First-principles data

formula; symmetry; system; theory; remark; result
HfZrO4; Pc; F on O's site next to Y on Hf's site, polar orthorhombic phase, Hf and Zr in alternate (001) planes, charge -1, spin 1/2, on the O site with 1 Hf and 2 Zr at a mean 2.11 Å, about C1 symmetry; r²SCAN on HSE06 geometries; this charge is never the stable one; "total spin-up minus spin-down population of the F atoms 0.01 electrons; total spin-up minus spin-down population of the Hf atoms 0.14 electrons; total spin-up minus spin-down population of the O atoms 0.30 electrons; total spin-up minus spin-down population of the Y atoms 0.00 electrons; total spin-up minus spin-down population of the Zr atoms 0.54 electrons"
cubic Y2O3; Ia-3; F on O's site next to Zr on Y's site, charge -1, spin 1/2, on the Y site with 6 O at a mean 2.28 Å, about C1 symmetry; HSE06 hybrid DFT; -; "total spin-up minus spin-down population of the F atoms 0.00 electrons; total spin-up minus spin-down population of the O atoms 0.37 electrons; total spin-up minus spin-down population of the Y atoms 0.62 electrons; total spin-up minus spin-down population of the Zr atoms 0.00 electrons"
wurtzite GaN; -; F in an interstitial position paired with a Sn substitutional on Ga (F_i–Sn_Ga), defect charge +1, electron spin 1/2, point symmetry ~C1; PBEsol on HSE06 geometries; -; "total spin-up minus spin-down population of the F atoms 0.07 electrons; total spin-up minus spin-down population of the Ga atoms 0.01 electrons; total spin-up minus spin-down population of the N atoms 0.92 electrons; total spin-up minus spin-down population of the Sn atoms 0.00 electrons"